First-principles data

## CuMg<sub>2</sub>GaTe<sub>4</sub> in I-42m, #121
HSE06 with spin-orbit coupling results
calculated band gap: 1.67 eV